DFT (r2SCAN) run on amorphous multicomponent oxide with In, Ga and Zn cations in a mole ratio of 5:1:6, O atom (bonded to 2 In and 2 Zn at 1.98 to 2.47 Å), quenched, defect-free, sample ID 1 (remark: such values missed their lab check; a learned potential made the glass; the sign means little, as η is near 1) finished: NQCC C_Q for ¹⁷O = -2.33 MHz, asymmetry parameter of the nuclear quadrupole interaction = 0.95
PBEsol ΔSCF on r²SCAN+rVV10 geometries run on α-cristobalite SiO2(101) with 4.9 Q³ silanols/nm², C atom (in C7H11NZr; bonded to H, 2 C and Zr; one of 5 alike) of the adsorbed product of the step O-Zr(C5H5)(NMe2)2* + H → O-Zr(C5H5)(NMe2)* + HNMe2 (earlier: ZrCp(NMe2)3 binds at O-H and loses NMe2 as HNMe2), 0.61 nm⁻² coverage (remark: its lab check passed, but had no case like this; the product may have lower forms) finished: carbon 1s ionisation energy referred to the adsorbate-free surface's vacuum level after calibration against a single measured line = 289.71 eV